rhombohedral scandium(III) hydroxide (Sc(OH)3) in R-3, no. 148 by r²SCAN => compression modulus 77 GPa
trigonal Ag1 O6 Pt1 Pu1 in P-31c, no. 163 by r²SCAN => convex hull distance ΔE_hull 120 meV/atom, crystal binding energy relative to isolated atoms 4.54 eV atom⁻¹, density 8.80 g/cc, E_form (SOC) -1.411 eV atom⁻¹
cubic Al1 Co1 Fe1 Ru1 in F-43m, no. 216 by r²SCAN => Al 3p PDOS per atom integrated over occupied states 2.4, centre of gravity of the occupied Al 3p states with respect to the Fermi energy -3.54 eV
rhombohedral F6 I1 Tl1 in R-3m, no. 166 by r²SCAN => cell volume per atom 17.7 Å3/atom
rhombohedral Ge2 Nd2 Zn15 in R-3m, no. 166 by r²SCAN => imaginary dielectric function ε2 (interband only) at 3 eV 23, imaginary dielectric function ε2 (interband only) at 5 eV 5.5
Cu5Au2Zn in I4/mmm by r²SCAN => average net Bader charge per Cu atom 0.12 e, average net Bader charge per Au atom -0.45 e, average net Bader charge per Zn atom 0.29 e
trigonal Cs3 F9 La1 Na2 in P-3m1, no. 164 by r²SCAN => Drude plasma frequency 0.68 eV, Fermi-surface rms average of vF 0.84 ×10⁵ m/s, product of resistivity and mean free path 97.8 ×10⁻¹⁶ Ω m², ħω_p,min 0.12 eV, maximum plasma energy ħω_p 0.83 eV, product of bulk resistivity and mean free path (ρ0λ) along the optimal axis 66.5 ×10⁻¹⁶ Ω m²
orthorhombic Ag1 Rb1 Te1 in Pmma, no. 51 by r²SCAN+rVV10 shifted to the HSE06 gap => refractive index na at 589 nm 2.89, n (E ∥ b, λ = 589 nm) 2.11, nc(589 nm) 2.79
triclinic C22H24O6S2 in P-1, no. 2 by r²SCAN+rVV10 => me* 8.90 m0
trigonal Co3 Fe1 Ga2 in P-3m1, no. 164 by r²SCAN => volume scaling exponent of the magnetic moment 0.89, K 187 GPa
Sr(BrO3)2 in Cc by r²SCAN => principal component of the electric field gradient at the strontium site -4.84 ×10²¹ V/m², EFG asymmetry (Sr) 0.90, magnitude of the Sr quadrupole coupling constant 35.7 MHz, highest nuclear quadrupole resonance frequency of strontium 5.54 MHz
orthorhombic In2 La1 Ni1 in Cmcm, no. 63 by r²SCAN => imaginary dielectric function ε2 (interband only) at 0.5 eV 49, imaginary dielectric function ε2 (interband only) at 0.75 eV 33, imaginary dielectric function ε2 (interband only) at 1 eV 33, imaginary dielectric function ε2 (interband only) at 1.25 eV 30, imaginary dielectric function ε2 (interband only) at 1.5 eV 26, imaginary dielectric function ε2 (interband only) at 2 eV 20